Q: What does PBEsol give for CdZn3As4O14 (space group P1, no. 1) (remark: doubtful: the cell and its end members may not have kept one structure)?
A: The excess enthalpy over a mechanical mixture of C2/c Zn2As2O7 and C2/c Cd2As2O7 is 2.350 meV/atom.